Calculated properties

With evGW@r2SCAN, we obtain for monoclinic Na2LaBiTeS3 (space group Pm) (ε = +1% along [001], all other strain components zero) a calculated direct band gap of 3.304 eV. Calculations on Ba5TeSe4 (space group Immm) with GGA-PBEsol yield an atomic volume of 36.4 Å³ per atom. Calculations on cubic ordered Hf0.25Zr0.75C (space group Pm-3m) with GGA-PBEsol yield a density of states within about 0.2 eV of the Fermi energy of 0.145 states/eV per atom. Calculations on tetragonal YPt2B2C (space group I4/mmm) with GGA-PBEsol yield a density of states within about 0.2 eV of the Fermi energy of 0.359 states/eV per atom, a G_Hill of 89.01 GPa, an E_VRH of 235.6 GPa, an elastic stiffness constant C11 of 326.8 GPa, an elastic stiffness constant C12 of 193.7 GPa and an elastic stiffness constant C13 of 142.8 GPa. Calculations on tetragonal Cs2MoOCl5 (space group I4mm) with PBEsol+U yield a maximum atom-resolved spin moment of 0.961 μ_B. Calculations on cubic MnRuPtAl (space group F-43m) with GGA-PBEsol yield a Debye temperature from elastic wave velocities of 413.6 K. With MS1, we obtain for tetragonal RuCuGa2 (space group P4/mmm) a formation energy per atom of -0.24 eV/atom. Calculations on tetragonal SrZn2SiAs (space group I4mm) with r²SCAN yield a density of states within about 0.2 eV of the Fermi energy of 0.369 states/eV per atom, a polarization-averaged intraband plasma energy of 4.426 eV, an ω_p (basal plane) of 3.244 eV, a ħω_p,c of 6.141 eV, a direction-averaged ρλ of 17.36 10⁻¹⁶ Ω m² and an in-plane ρ_0 × λ (⊥ c) of 29.33 10⁻¹⁶ Ω m². With r2SCAN+rVV10, we obtain for Zr2Cr3Ir (space group R-3m) a density of states within about 0.2 eV of the Fermi energy of 0.941 states/eV per atom. With HSE, we obtain for rhombohedral ordered AlP0.5Sb0.5 (space group R3m) ((10-10) plane strained biaxially by -1.5%) a calculated E_gap of 0.96 eV. Calculations on rhombohedral PbHfO3 (space group R3m) (-2.25% biaxial strain parallel to (0001), zero out-of-plane strain) with GGA-PBEsol yield an E(ε) − E(0) of 17.71 meV per atom and a ⟨σ_∥⟩ (tension positive) of -9.173 GPa. Calculations on AgCuSn (space group I4/mmm) with GGA-PBEsol yield an atomic volume of 17.8 Å³ per atom.